## Ca3Al2Ge2 (space group Immm), electrons as charge carriers
r2SCAN with spin–orbit coupling results
remark: The undoped crystal's own electrons and holes change the coefficient by 10 μV/K or more up to 10²¹ per cm³ at 300 K, up to 10²¹ at 600 K and up to 10²¹ at 900 K, and the second set's often at heavier doping and lower temperature too. Those values, of which some even have their sign reversed, hang on the overlap, and on giving electrons and holes the same relaxation time. r2SCAN can close a real gap. HSE06 gives these bands no gap
thermopower S with 1e+18 carriers/cm³ at 900 K: -4 μV K⁻¹
thermopower S with 1e+19 carriers/cm³ at 900 K: -4 μV K⁻¹
thermopower S with 1e+20 carriers/cm³ at 900 K: -3 μV K⁻¹
thermopower S with 1e+21 carriers/cm³ at 900 K: -1 μV K⁻¹

## alpha-GaAsO4, holes
r2SCAN with spin–orbit coupling results
remark: The holes are so heavy that they may hop rather than move in bands, which the calculation assumes
thermopower S with 1e+18 carriers/cm³ at 900 K: 898 μV K⁻¹
thermopower S with 1e+19 carriers/cm³ at 900 K: 700 μV K⁻¹
thermopower S with 1e+20 carriers/cm³ at 900 K: 502 μV K⁻¹
thermopower S with 1e+21 carriers/cm³ at 900 K: 302 μV K⁻¹

## Mg4Te3Se (space group P-4m2), holes
HSE06 with spin–orbit coupling results
thermopower S with 1e+18 carriers/cm³ at 900 K: 706 μV K⁻¹
thermopower S with 1e+19 carriers/cm³ at 900 K: 509 μV K⁻¹
thermopower S with 1e+20 carriers/cm³ at 900 K: 316 μV K⁻¹
thermopower S with 1e+21 carriers/cm³ at 900 K: 147 μV K⁻¹

## Ba3Zn3(TeO6)(PO4)2 (space group P321), holes
r2SCAN with spin–orbit coupling results
thermopower S with 1e+18 carriers/cm³ at 900 K: 792 μV K⁻¹
thermopower S with 1e+19 carriers/cm³ at 900 K: 594 μV K⁻¹
thermopower S with 1e+20 carriers/cm³ at 900 K: 396 μV K⁻¹
thermopower S with 1e+21 carriers/cm³ at 900 K: 198 μV K⁻¹